Calculated properties

At the RPBE on rescaled r²SCAN geometries level, an isolated [0001] nanowire with a diameter of 1.34 nm, made of TaN in P$\bar{6}$m2, No. 187 (38-atom Ta$_{19}$N$_{19}$ repeat unit) (remark: not checked against measurements) shows an E − E$_{bulk}$ per atom at 0 K of 0.552 eV atom⁻¹ and a (E − E$_{bulk}$)/A at 0 K (A the nominal surface area) of 2.71 J/m².
At the r²SCAN on HSE06 geometries level, a pair made of a B vacancy and C incorporated on the N sublattice in c-BN (charge -1, spin 1/2, about Cs symmetry, nucleus: B with 4 N at 1.52 to 1.59 Å, 1.52 Å from the atom with the most spin, mean of 2 alike, the higher in isotropic coupling's size of 2 such) (remark: in a test radical the isotropic part was over 25% off the all-electron value) shows an isotropic ¹¹B hyperfine coupling constant of -14.8 MHz and an A$_{dip}$(¹¹B) (A∥ = A$_{iso}$ + 2A_dip) of 1.79 MHz.
At the LAK on r²SCAN geometries level, an In atom (bonded to 5 O; 3.59 Å from the defect) at an O vacancy with one H 2.1 Å away (charge -1; as H on metal; the missing O was bonded to 3 In; the metals nearest to the vacant site are In at 1.8 Å, In at 2.1 Å, In at 2.5 Å, In at 3.7 Å and In at 3.7 Å) in amorphous phase of In-Ga-Zn-O with 3:1:2 cation stoichiometry (remark: such values missed their lab check, which had only other elements; a learned potential made the glass; the structure isn't a minimum in HSE06; it may ionize in a larger cell; metals trap two of the electrons, and in HSE06 such forms are almost never as stable as charge +1; the sign means little, as η is near 1) shows a C_Q(¹¹⁵In) of 180 MHz.
At the r2SCAN level, a Zn atom (bonded to 4 O; 3.85 Å from the defect) at an O vacancy (charge +2; the missing O was bonded to 4 Zn; nearest metals Zn at 1.8 Å, Zn at 1.9 Å, Zn at 2.0 Å, Zn at 2.1 Å and Zn at 3.0 Å) in non-crystalline In-Zn oxide of metal composition In:Zn = 1:3 (remark: such values missed their lab check; a learned potential made the glass) shows a ⁶⁷Zn quadrupole coupling constant (C_Q) of -21.0 MHz and an asymmetry parameter η of the electric field gradient tensor of 0.59.
According to PBEsol, randomly placed Zr atoms on Al sites in Zr3Al in Pm-3m (5.8 per 100 lattice sites, or 23% of the Al sites) has a typical Al–Al NN distance of 4.34 angstrom, a typical nearest-neighbor distance from Al to Zr of 3.03 angstrom and a typical Zr–Zr NN distance of 3.05 angstrom.
According to HSE06, W on C's site in Si2CN4 in Aea2 (remark: spin-orbit coupling matters here, and is left out; less sure for a partly filled d or f shell; the host's gap may be too narrow) has an E(2-/-) - E$_{VBM}$ of 3.99 eV and an E$_{CBM}$ - E(2-/-) of 1.80 eV.
According to collision-limit rate theory on CCSD(T)//ωB97X-D3(BJ), the gas-phase ligand-exchange reaction WH$_3$(O)Cl + AlH$_3$ → WH$_4$(O) + AlH$_2$Cl (remark: not checked against measurements; no saddle was found, and the real rate may be far lower; the pair may be trapped as a complex) has a log10 k$_∞$ at 100 °C (upper limit, k$_∞$ in cm³ molecule⁻¹ s⁻¹) of -13.4, a log10 k$_∞$ at 200 °C (upper limit, k$_∞$ in cm³ molecule⁻¹ s⁻¹) of -12.3, a log10 k$_∞$ at 300 °C (upper limit, k$_∞$ in cm³ molecule⁻¹ s⁻¹) of -11.6 and a log10 k$_∞$ at 400 °C (upper limit, k$_∞$ in cm³ molecule⁻¹ s⁻¹) of -11.1.
At the HSE06 on r²SCAN geometries level, an H atom (neighbours Zn at 1.60 Å (which has 3 O), Zn at 1.69 Å (4 O); nearest O at 2.27 and 2.57 Å) at an O vacancy with one H 2.4 Å away (charge 0; as H on metal; the missing O was bonded to 2 In and 2 Zn; the metals nearest to the vacant site are In at 1.8 Å, In at 2.0 Å, In at 2.5 Å, Zn at 2.5 Å and Zn at 2.8 Å) in amorphous phase of In-Ga-Zn-O with 5:1:6 cation stoichiometry (remark: not checked against measurements; a learned potential made the glass; it may ionize in a larger cell; this form is never the stable one in HSE06) shows an isotropic ¹H HFCC of 57.7 MHz, a smallest-magnitude principal value of the ¹H hyperfine tensor of 55.9 MHz, an intermediate-magnitude principal value of the ¹H hyperfine tensor of 56.0 MHz and a principal value of A(¹H) with the largest magnitude of 61.2 MHz.